Calculated properties

Compound  System  Functional  Remark  Electron affinity [eV]
SnTiS4  2D sheet, at the lattice parameters of TiSnSe4  PBE+SOC  -  6.31
Bi2STe2  2D sheet  DFT-PBE  doubtful  5.04
ReMoV2SeS7  2D sheet, at the lattice parameters of W2MoReSeS7  DFT-r2SCAN  doubtful  5.20
SnSe  2D sheet  SCAN  -  3.33
GaS  2D sheet, -0.8% in-plane uniaxial strain perpendicular to the shortest lattice vector  revPBE+D3(BJ)  -  3.69
SnGeSe2  sheet  DFT-PBEsol  doubtful  3.35
Bi2PbTe4  2D sheet  DFT (LDA)  -  4.51
MoTe2  sheet  HSE06@PBE  -  3.30
SnBiSbTe4  sheet  DFT-PBEsol  -  4.37
Ga3Tl3Se4Te2  2D sheet  HSE06@PBE  doubtful  4.88
WTe2  2D sheet  DFT (LDA)  -  3.71
GaTe  2D sheet  LAK  -  3.73
TiRuCl6  2D sheet  DFT-PBEsol  -  5.02
Ge2SSe  2D sheet, biaxial strain ε∥ = +2%  DFT-PBE  -  3.42
SnPtS2Se2  sheet  DFT-PBEsol  -  4.72
MoW3O8  2D sheet  PW91  -  5.30
PtZrSe4  2D sheet  DFT-PBEsol  -  4.91
SiP  2D sheet  PBE0@PBE  -  3.25
SnS2  2D sheet  DFT-PBE  -  5.24
MoS2  sheet, on the lattice of MoSe2  DFT-PBEsol  -  4.79
HfSSe  2D sheet, ε = +1.6% along the shortest lattice translation, zero transverse strain  DFT (LDA)  -  5.29
GeSe  sheet  PBE+D3  doubtful  2.95
MoSe2  2D sheet, +2.4% in-plane uniaxial strain perpendicular to the shortest lattice vector  HSE03  -  3.87
SnSrO2  2D sheet  DFT-PBEsol  doubtful  3.10
CaHI  2D sheet, at the lattice parameters of CaHBr  PBE0@PBE  -  1.68
WSeTe  sheet  DFT-HSE06  doubtful  2.94
Ga3P3H2  sheet  DFT-PBEsol  doubtful  2.20
Sb4S3SeTe2  2D sheet  DFT (LDA)  doubtful  4.80
SnBiSbS4  sheet  HSE06@PBE  doubtful  5.07
AlBSb2  2D sheet  DFT-PBEsol  -  4.15
PtSe2  2D sheet  DFT-PBE  -  4.35
BiTeCl  2D sheet, +1.6% uniaxial strain along the shortest lattice vector  DFT-PBE  doubtful  4.05